Simulation summary

LC-ωPBE-D3(BJ)/SMD//B3LYP-D4 run on the aqueous cleavage of the Si-O bond of Si(OH)3-OSiF3 (a cluster model of SiO2) by acid hydrolysis with H3O⁺, 3 further explicit waters, etchant at 1 mol/L, associative path (remark: this method missed its lab check; the change with temperature is unreliable; probably too high, as the hydronium must stay beside the bond) finished: log10 of the Eyring rate constant per bond (s⁻¹) at 80 °C and 1 M etchant = -0.5, log10 of the Eyring rate constant per bond (s⁻¹) at 160 °C and 1 M etchant = 0.3
LC-ωPBE-D3(BJ)/SMD//B3LYP-D4 run on cleavage of the Ge–Ge bond in the Ge cluster model GeH2(OH)-GeH3 by aqueous HF2⁻, 3 further explicit waters, etchant at 1 mol/L, direct path with no adduct (remark: this method missed its lab check; the change with temperature is unreliable; the vibrations don't confirm a saddle; ωB97M-V's barriers for Ge and SiGe are far above those from measured etch rates) finished: log10 of the Eyring rate constant per bond (s⁻¹) at 80 °C and 1 M etchant = -10.1
ωB97M-V/C-PCM//B3LYP-D4 run on aqueous cleavage of the Al-N bond of [Al(OH)3-NH2]⁻ (a cluster model of AlN in an alkali) by H2O2 (keeping its O-O bond), 3 further explicit waters, etchant at 1 mol/L, a path on which the metal first binds the new group (remark: this method missed its lab check; the change with temperature is unreliable; the metal has fewer neighbors than in many solids, so may react far more easily than its film; the metal may hold too few waters; ωB97M-V's barriers on metals are below measured ones) finished: log10 of the Eyring rate constant per bond (s⁻¹) at 80 °C and 1 M etchant = 6.5
r2SCAN-D4/SMD//B3LYP-D4 run on aqueous cleavage of the Si-O bond of Si(OH)2-O in the ring Si(OH)2O(Si(OH)2O)3 (a cluster model of SiO2) by water, 3 further explicit waters, in pure water, associative path (remark: this method missed its lab check; the change with temperature is unreliable) finished: common logarithm of the transition-state theory (TST) rate per bond per second in pure water at 80 °C = 0.9, common logarithm of the transition-state theory (TST) rate per bond per second in pure water at 160 °C = 2.3
ωB97M-V/C-PCM//B3LYP-D4 run on the aqueous cleavage of the Si-O bond of Si(OSiH3)(OH)F-OSiH3 (a cluster model of SiO2) by HF with H3O⁺, 3 further explicit waters, etchant at 1 mol/L, its parts already together, associative path (remark: this method missed its lab check; the change with temperature is unreliable) finished: log10(k_Eyring/s⁻¹) per bond at 80 °C with 1 mol/L pre-associated etchant = 0.9
r2SCAN-D4/SMD//B3LYP-D4 run on In-N bond breaking by OH⁻(aq) in InN modeled as an InCl2(H2O)-NH2 cluster, 3 further explicit waters, etchant at 1 mol/L, hydrolysis (remark: this method missed its lab check; the change with temperature is unreliable; the metal has fewer neighbors than in many solids, so may react far more easily than its film; the metal may hold too few waters; ωB97M-V's barriers on metals are below measured ones) finished: log10 of the Eyring rate constant per bond (s⁻¹) at 80 °C and 1 M etchant = 6.6
PBE0-D3(BJ)/SMD//B3LYP-D4 run on the aqueous cleavage of the Si-O bond of SiF3-OGe(OH)3 (a cluster model of SiGe's oxide) by water, 3 further explicit waters, in pure water, associative path (remark: this method missed its lab check; the change with temperature is unreliable) finished: common logarithm of the transition-state theory (TST) rate per bond per second in pure water at 80 °C = 7.2, common logarithm of the transition-state theory (TST) rate per bond per second in pure water at 160 °C = 6.5
r2SCAN-D4/SMD//B3LYP-D4 run on the aqueous cleavage of the Si-H bond of Si(SiH3)F2-H (a cluster model of silicon) by OH⁻, 3 further explicit waters, etchant at 1 mol/L, associative path (remark: this method missed its lab check; the change with temperature is unreliable) finished: log10 of the Eyring rate constant per bond (s⁻¹) at 80 °C and 1 M etchant = 5.4
ωB97M-V/C-PCM//B3LYP-D4 run on Si–Si bond rupture in aqueous medium with HF2⁻ as the etching species (silicon represented by the cluster Si(SiH3)3–SiH3), 3 further explicit waters, etchant at 1 mol/L, associative path (remark: this method missed its lab check; the change with temperature is unreliable) finished: log10 of the Eyring rate constant per bond (s⁻¹) at 80 °C and 1 M etchant = -8.8
ωB97M-V/C-PCM//B3LYP-D4 run on cleavage of the Sn–O bond in the tin-oxo resist model cluster Sn(CH3)(OH)2-OSn(OH)2CH3 by aqueous NH3, 3 further explicit waters, etchant at 1 mol/L, a path on which the metal first binds the new group (remark: this method missed its lab check; the change with temperature is unreliable; the metal has fewer neighbors than in many solids, so may react far more easily than its film; the metal may hold too few waters; ωB97M-V's barriers on metals are below measured ones; forms with a further bridge, which can be much lower, were left out) finished: log10 of the Eyring rate constant per bond (s⁻¹) at 80 °C and 1 M etchant = 8.3
PBE0-D3(BJ)/SMD//B3LYP-D4 run on Si-N bond breaking by HF2⁻(aq) in SiCN modeled as a Si(CH3)3-NHSiH3 cluster, 3 further explicit waters, etchant at 1 mol/L, associative path (remark: this method missed its lab check; the change with temperature is unreliable; ωB97M-V's Si-N barriers are far below those from measured etch rates) finished: log10 of the Eyring rate constant per bond (s⁻¹) at 80 °C and 1 M etchant = -1.1
r2SCAN-D4/SMD//B3LYP-D4 run on the aqueous cleavage of the Si-O bond of SiF3-OSiF3 (a cluster model of SiO2) by F⁻, 3 further explicit waters, etchant at 1 mol/L, associative path (remark: this method missed its lab check; the change with temperature is unreliable) finished: log10 of the Eyring rate constant per bond (s⁻¹) at 80 °C and 1 M etchant = 7.1
PBE0-D3(BJ)/SMD//B3LYP-D4 run on aqueous cleavage of the Si-N bond of Si(NH2)3-NHSiH3 (a cluster model of silicon nitride) by acetic acid, 3 further explicit waters, etchant at 1 mol/L, associative path (remark: this method missed its lab check; the change with temperature is unreliable; probably overstates the barrier, as another protonated group would leave first; ωB97M-V's Si-N barriers are far below those from measured etch rates) finished: log10 of the Eyring rate constant per bond (s⁻¹) at 80 °C and 1 M etchant = -0.5
r2SCAN-D4/SMD//B3LYP-D4 run on the aqueous cleavage of the Si-N bond of Si(NH2)F2-NH2 (a cluster model of silicon nitride) by water, 3 further explicit waters, in pure water, associative path (remark: this method missed its lab check; the change with temperature is unreliable; ωB97M-V's Si-N barriers are far below those from measured etch rates) finished: common logarithm of the transition-state theory (TST) rate per bond per second in pure water at 80 °C = 7.5, common logarithm of the transition-state theory (TST) rate per bond per second in pure water at 160 °C = 6.8
DLPNO-CCSD(T)/CBS//B3LYP-D4 plus ωB97M-V/SMD solvation run on F⁻-induced Si–C bond rupture in SiF3-CH(SiH3)2 (a molecular model of SiC or SiCO) in aqueous media, 3 further explicit waters, etchant at 1 mol/L, associative path (remark: this method missed its lab check; the change with temperature is unreliable) finished: log10 of the Eyring rate constant per bond (s⁻¹) at 80 °C and 1 M etchant = -5.8
ωB97M-V/C-PCM//B3LYP-D4 run on acid hydrolysis of the Si–C bond in the low-k organosilicate cluster model Si(OSiH3)3-CH3 by aqueous H3O⁺, 3 further explicit waters, etchant at 1 mol/L, direct path with no adduct (remark: this method missed its lab check; the change with temperature is unreliable; probably too high, as the hydronium must stay beside the bond) finished: log10 of the Eyring rate constant per bond (s⁻¹) at 80 °C and 1 M etchant = -18.0, log10 of the Eyring rate constant per bond (s⁻¹) at 160 °C and 1 M etchant = -14.0
LC-ωPBE-D3(BJ)/SMD//B3LYP-D4 run on the aqueous cleavage of the Si-Si bond of SiH2F-SiH3 (a cluster model of silicon) by OH⁻, 3 further explicit waters, etchant at 1 mol/L, associative path (remark: this method missed its lab check; the change with temperature is unreliable; rough, as its top isn't a saddle) finished: log10 of the Eyring rate constant per bond (s⁻¹) at 80 °C and 1 M etchant = 5.6
PBE0-D3(BJ)/SMD//B3LYP-D4 run on Si-Ge bond breaking by H2F3⁻(aq) in SiGe modeled as a Si(GeH3)(OH)2-GeH3 cluster, 3 further explicit waters, etchant at 1 mol/L, associative path (remark: this method missed its lab check; the change with temperature is unreliable; ωB97M-V's barriers for Ge and SiGe are far above those from measured etch rates) finished: log10 of the Eyring rate constant per bond (s⁻¹) at 80 °C and 1 M etchant = 3.6
DLPNO-CCSD(T)/CBS//B3LYP-D4 plus ωB97M-V/SMD solvation run on Si–H bond cleavage in the silicon cluster model SiH(SiH3)2-H by OH⁻ in aqueous solution, 2 further explicit waters, etchant at 1 mol/L, associative path (remark: this method missed its lab check; the change with temperature is unreliable; rough, as its top isn't a saddle) finished: log10 of the Eyring rate constant per bond (s⁻¹) at 80 °C and 1 M etchant = 0.6
LC-ωPBE-D3(BJ)/SMD//B3LYP-D4 run on aqueous cleavage of the Si-N bond of Si(OH)2-NH in the ring Si(OH)2NH(SiH2NH)2 (a cluster model of silicon nitride) by HF with H3O⁺, 3 further explicit waters, etchant at 1 mol/L, its parts already together, associative path (remark: this method missed its lab check; the change with temperature is unreliable; ωB97M-V's Si-N barriers are far below those from measured etch rates) finished: log10(k_Eyring/s⁻¹) per bond at 80 °C with 1 mol/L pre-associated etchant = 7.9
r2SCAN-D4/SMD//B3LYP-D4 run on Si-Si bond oxidation by peracetic acid in water (Si cluster model Si(SiH3)2(OH)-SiH3), 3 further explicit waters, etchant at 1 mol/L, multistep oxidation (remark: this method missed its lab check; the change with temperature is unreliable) finished: log10 of the Eyring rate constant per bond (s⁻¹) at 80 °C and 1 M etchant = -0.4
ωB97M-V/C-PCM//B3LYP-D4 run on GeH2(SiH3)-SiH3 + H2SO5 reaction in water (Ge–Si bond oxidation, cluster model of SiGe), 3 further explicit waters, etchant at 1 mol/L, its parts already together, one-step oxidation (remark: this method missed its lab check; the change with temperature is unreliable; ωB97M-V's barriers for Ge and SiGe are far above those from measured etch rates) finished: log10(k_Eyring/s⁻¹) per bond at 80 °C with 1 mol/L pre-associated etchant = -9.5, log10(k_Eyring/s⁻¹) per bond at 130 °C with 1 mol/L pre-associated etchant = -7.8
DLPNO-CCSD(T)/CBS//B3LYP-D4 plus ωB97M-V/SMD solvation run on Si–N bond cleavage by aqueous OH⁻ in the silicon nitride cluster model Si(NHSiH3)2(OH)-NHSiH3, 3 further explicit waters, etchant at 1 mol/L, associative path (remark: this method missed its lab check; the change with temperature is unreliable; ωB97M-V's Si-N barriers are far below those from measured etch rates) finished: log10 of the Eyring rate constant per bond (s⁻¹) at 80 °C and 1 M etchant = 3.0
r2SCAN-D4/SMD//B3LYP-D4 run on Si-O bond-breaking step in wet etching of low-k SiCOH (modeled by the Si(CH3)(OH)2-OSi(OH)3 cluster) by aqueous OH⁻, 3 further explicit waters, etchant at 1 mol/L, associative path (remark: this method missed its lab check; the change with temperature is unreliable) finished: log10 of the Eyring rate constant per bond (s⁻¹) at 80 °C and 1 M etchant = 3.7